A (110) thin film of zinc sulfide (~10 Å thick) was studied in HSEsol, where its ionisation energy equals 6.79 eV. A neutral Co-on-Ni antisite (Co_Ni) (next to 4 Fe and 8 Ni) in Ni6CoFe (space group P4/mmm) (32-atom cell, μ_i = μ_i(pure element)) was studied in PET-OMat-S (machine-learned potential), where its E_f equals 0.05 eV. Ta2Te2SeS (space group P3m1) was studied in LDA (remark: doubtful: it includes the strain energy of another functional's geometry), where its mixing enthalpy with respect to P3m1 Ta2Se3S and P3m1 Ta2Te3S equals 1.565 meV/atom. Within r2SCAN, orthorhombic silver aluminate(010) (slab thickness = 10.3 Å) is found to have a surface energy of 1.58 J m⁻². InTa4Te4Se4(001) (space group F-43m) (slab thickness = 11.2 Å) was studied in PBE, where its electron work function equals 4.55 eV. NbTa2Si6(001) (space group C222) (slab thickness = 13.2 Å) was studied in PBE, where its density of electronic states g(E) within roughly 0.2 eV on either side of the Fermi level equals 0.678 states/eV per atom. Within MS2, Hg2MgN2 (space group P-3m1) is found to have a density of electronic states g(E) within roughly 0.4 eV on either side of the Fermi level of 0.333 states/eV per atom. A P-on-As substitution (P_As) (site 1 of 2) in TiP-type zirconium monoarsenide (6.25% P-doped) was studied in LDA, where its density of electronic states g(E) within roughly 0.4 eV on either side of the Fermi level equals 0.313 states/eV per atom. Within HSEsol, wurtzite boron phosphide(11-20) (slab thickness = 6.3 Å) is found to have a calculated bandgap of 2.11 eV. Measurements on bulk BP (zinc blende, F-43m) find a band gap of 2.0 eV. Ba6BiLiN2 (space group P-6m2) was studied in r2SCAN (remark: doubtful), where its density of electronic states g(E) within roughly 0.4 eV on either side of the Fermi level equals 0.575 states/eV per atom. A Sn-on-Al substitution (Sn_Al) (next to 3 Rh) in Al6RhCo (space group P-6m2) (1/24 substitution) was studied in PBEsol (remark: doubtful: it includes the strain energy of another functional's geometry), where its ΔE_sub equals 1.82 eV. Within r2SCAN, a two-dimensional (2D) nanosheet of MnPbCl2I2 (space group P2/m) (2-layer-thick film) is found to have a net spin moment of 0.83 Bohr magnetons per atom. Within AM05, Au4ZnCd3 (space group R-3m) is found to have an E_form of -0.11 eV/atom. Within LDA, a Li-on-Na substitution (Li_Na) in NaGe3P3 (space group Pmc21) (1/4 substitution) is found to have a cell length a of 3.593 Å, a cell parameter along the b axis of 8.019 Å, a unit cell dimension c of 10.12 Å, a ⟨d_NN⟩ (dopant site, 6-fold coordination) of 2.852 Å and a per-atom volume change ΔV/V_0 of -2.603 %. A two-dimensional (2D) nanosheet of scandium chloride was studied in r²SCAN+D3(BJ), where its ionisation energy equals 8.61 eV. Within PBE+D3(BJ), lithium bismuthide(0001) (space group P63/mmc) (slab thickness = 16.9 Å) is found to have a surface energy of 0.57 J m⁻². Within HSE06, a two-dimensional (2D) nanosheet of InSbSe3 is found to have a calculated width of the largest electronic gap close to E_F of 1.200 eV and a calculated gap between the highest occupied and lowest unoccupied levels of 1.200 eV. BiSeCl (space group Pnma) was studied in LDA, where its calculated direct band gap equals 1.484 eV. Within r²SCAN+D3(BJ)-ATM, a two-dimensional (2D) nanosheet of GaInTe2 (space group P63mc) (2-layer-thick film) (remark: doubtful) is found to have an EA of 3.92 eV. The (010) surface of ZnGeN2 (space group P21/c) (9.6 Å film) was studied in PBEsol, where its EA equals 4.34 eV. CsPbBrCl2 (space group P4/mmm) was studied in PET-OMat-S+D3(BJ) (machine-learned potential), where its bulk modulus B equals 23 GPa. A Bi-on-Mg substitution (Bi_Mg) (site 1 of 2) in Zn2Mg3O5 (space group I4/mmm) (1/15 substitution) was studied in r2SCAN, where its ΔE_sub equals 8.12 eV. The (110) surface of chalcopyrite AgInS2 (space group I-42d) (8.4 Å film) was studied in r2SCAN, where its EA equals 4.57 eV. Within AM05, ZnMgSe2(10-10) (space group P63mc) (slab thickness = 3.6 Å) is found to have an EA of 3.24 eV. Ti2SiGe (space group C2/m) was studied in r2SCAN, where its E_form equals -0.50 eV/atom. BCT-zinc oxide(110) (slab thickness = 9.8 Å) was studied in r²SCAN+D3(BJ), where its EA equals 4.47 eV. Experimentally, ZnO (wurtzite, P63mc) has an electron affinity of 4.35 eV. AlCoAg(100) (space group I4mm) (slab thickness = 4.3 Å) was studied in RPBE (remark: doubtful: it includes the strain energy of another functional's geometry), where its surface energy equals 1.47 J m⁻². Within PBEsol, TiZrSi2(010) (space group P21/m) (slab thickness = 3.7 Å) is found to have an electron work function of 4.09 eV. Al2GaIn2ScN6 (space group Cm) was studied in PET-OMat-S (machine-learned potential), where its E_form equals -0.78 eV/atom. A two-dimensional (2D) nanosheet of PtSn2S2Se4 (space group Cm) (2-layer-thick film) was studied in HSE06@PBE, where its calculated bandgap equals 1.35 eV. A sheet of SnGeSe2 (space group Pmc21) (1 layer) was studied in LDA (remark: doubtful), where its ionisation energy equals 4.58 eV. The (11-20) surface of TlAlPAs (space group P3m1) (10.3 Å film) was studied in WC, where its calculated bandgap equals 0.63 eV.